1. orthorhombic BaSrZnAs2 in Cmc2_1, electrons in the conduction band: r²SCAN with spin–orbit coupling (remark: The undoped crystal's own electrons and holes change the coefficient by 10 μV/K or more up to 10¹⁸ per cm³ at 900 K, and the second set's often at heavier doping and lower temperature too. Those values hang on the gap, and on giving electrons and holes the same relaxation time. r2SCAN usually makes a gap too narrow. HSE06 gives these bands a gap of 1.08 eV) absolute Seebeck coefficient S(T = 900 K) at doping level N = 1e+18 cm⁻³ -485 uV/K, absolute Seebeck coefficient S(T = 900 K) at doping level N = 1e+19 cm⁻³ -364 uV/K, absolute Seebeck coefficient S(T = 900 K) at doping level N = 1e+20 cm⁻³ -180 uV/K, absolute Seebeck coefficient S(T = 900 K) at doping level N = 1e+21 cm⁻³ -63 uV/K
2. orthorhombic tantalum nickel sulfide in Cmcm, hole transport: HSE06 with spin–orbit coupling absolute Seebeck coefficient S(T = 600 K) at doping level N = 1e+18 cm⁻³ 178 uV/K, absolute Seebeck coefficient S(T = 600 K) at doping level N = 1e+19 cm⁻³ 364 uV/K, absolute Seebeck coefficient S(T = 600 K) at doping level N = 1e+20 cm⁻³ 199 uV/K, absolute Seebeck coefficient S(T = 600 K) at doping level N = 1e+21 cm⁻³ 29 uV/K